{"compound": "Al(C2H5)(CH3O) adsorbed on Al-terminated D023-ZrAl3(110)", "method": "rev-vdW-DF2", "d(C–O) in the adsorbate [Å]": 1.44}